{"formula": "amorphous InGaZnO4", "case": "O atom (neighbours Ga at 1.85 Å (which has 4 O), Zn at 2.05 Å (5 O), Zn at 2.12 Å (5 O), In at 2.19 Å (5 O); 3.77 Å from the defect) at interstitial H (charge -1; as H on metal; nearest metals Zn at 1.6 Å, In at 1.9 Å, Zn at 2.6 Å, Ga at 3.0 Å and In at 3.3 Å)", "xc": "r2SCAN", "remark": "such values missed their lab check; a learned potential made the glass; usually not the lowest form at this charge", "quadrupole coupling C_Q of ¹⁷O [MHz]": -1.50, "field-gradient asymmetry η": 0.82}